Simulation summary

| compound | space group | system | method | Mn²⁺ emission energy (r2SCAN+U) [eV] |
|---|---|---|---|---|
| Ca2HfO4 | Pbam | ion: Mn2+ | r2SCAN+U, scaled to measurement | 1.64 |
| kurnakovite (MgB₃O₃(OH)₅·5H₂O) | - | - | r2SCAN+U, scaled to measurement | 1.62 |
| monoclinic Mg₂CdS₃ | C2/m, no. 12 | - | r2SCAN+U, scaled to measurement | 1.82 |
| monoclinic SrCdB₂O₅ | C2/c, no. 15 | - | r2SCAN+U, scaled to measurement | 1.90 |